## thermal-mode ALD Ir on Ir(111) (precursor: IrF6, co-reactant: Si2H6), doses: 10 Pa for 2 s then 100 Pa for 10 s, with 5 s purges
a mean-field microkinetic model on rev-vdW-DF2 (worse than guessing on published processes) results
remark: this model missed its lab check; some by-products' volatility is assumed; saturation is unsure, as dense layers rebuild the surface; no growth of Ir; that may be false, as this functional puts deposition too far uphill
net growth per cycle (GPC) of Ir at 200 °C: 0.0078 atoms/nm²
net growth per cycle (GPC) of Ir at 300 °C: 0.086 atoms/nm²